Computed values

Formula	Space group	System	Method	Remark	Result
W3Se2S4	P3m1	(0001) surface, ending in S over W, S, S, W, S and Se, from the bulk band edges	DFT-HSE06	-	IP 5.44 eV
triclinic C$_{10}$H$_{10}$O$_5$Pb	P$\bar{1}$	-	r²SCAN+rVV10	-	ionisation energy of the monolayer 5.51 eV; 1L electron affinity 1.34 eV; single-layer thickness (outermost atoms, center to center) 10.27 Å; interlayer spacing in the crystal 9.20 Å; nearest atom-pair distance across the interlayer gap 2.00 Å
orthorhombic TiSnS$_3$(001) surface	Pnma	top layer S, then Sn, from the bulk band edges	DFT-HSE06	-	electron affinity χ 4.61 eV
monoclinic GdI$_2$Br	C2/m	-	r²SCAN+rVV10	-	1L electron affinity 4.18 eV; single-layer thickness (outermost atoms, center to center) 3.58 Å; interlayer spacing in the crystal 6.91 Å; nearest atom-pair distance across the interlayer gap 4.17 Å
tetragonal LaCr$_4$Al$_8$(101) surface	I4/mmm	top layer a half-occupied layer of Al, then LaCr$_2$Al$_2$	DFT-r2SCAN	-	work function 3.72 eV
tetragonal BaAg$_2$GeS$_4$	I$\bar{4}$2m	neutral Ag-site vacancy, Ag-rich	DFT-r2SCAN	-	ΔE$_f$ 0.26 eV
rhombohedral MoF$_3$ (molybdenum trifluoride)	R$\bar{3}$c	(0001) facet, top layer a half-occupied layer of F, then Mo, from the bulk band edges	r²SCAN+U	-	electron affinity χ 3.54 eV
ZnTe	F-43m	P on Te's site next to a vacancy of Zn	DFT-HSE06	P_Te–v_Zn can rearrange into a lower defect	metastable acceptor ionization energy (1−/0) 0.21 eV; metastable charge-state transition level (1−/0) under the CBM 2.02 eV
D03 Ta3W	Fm-3m	dilute Mn solute	DFT-r2SCAN	it replaces Ta; with a chemical potential of -0.01 eV for the replaced atom	solution enthalpy referenced to the pure solute element 0.18 eV
orthorhombic zirconium tungsten phosphate	-	O-site Cl, site 8d at 0.15 0.04 0.93	r²SCAN with HSE06 band edges	-	ZPL position for hole capture by a center of charge 0 3.75 eV; structural relaxation energy after a defect of charge 0 captures a hole 1.24 eV; average phonon energy for hole capture in charge state 0 90 meV; Huang–Rhys factor (lower bound) for hole capture in the 0 charge state 13.8; ΔE$_b$ (classical, nonradiative hole capture, q = 0) 1.27 eV; peak emission energy E$_{em}$ for hole capture at charge 0 (if radiative) 2.51 eV
αII-vanadyl phosphate(001) surface	-	top layer O, then 4 O, from the bulk band edges	DFT-HSE06	-	electron affinity χ 5.62 eV
hexagonal ZrO	P-62m	(10-10) surface, ending in O over Zr	DFT-r2SCAN	-	out-of-plane displacement of outer oxygen atoms (positive away from the slab centre) 0.07 Å
trigonal AlGeP(11$\bar{2}$0) surface	P3m1	top layer AlGeP, then AlGeP	DFT-r2SCAN	-	surface energy 1.08 J/m2
tetragonal ordered Mg$_{0.5}$Cd$_{0.5}$SiAs$_2$	I$\bar{4}$	Si-on-Mg antisite defect, in the growth that favours it most	r²SCAN with HSE06 band edges	-	formation energy (E$_F$ = E$_g$/2) 1.72 eV
zincblende indium phosphide	-	Si interstitial, in the growth that favours it most	r²SCAN+rVV10 with HSE06 band edges	-	formation energy (E$_F$ = E$_g$/2) 2.91 eV
Ru$_{0.25}$Mo$_{0.75}$S$_2$	R3m	randomly mixed alloy	r²SCAN+rVV10	-	ΔH$_{mix}$ 21.3 meV atom⁻¹; interaction parameter of mixing Ω$_{mix}$ 0.341 eV per shared site; ρ 4.94 g/cm³; (V − V$_{Vegard}$)/V$_{Vegard}$ 0.9 %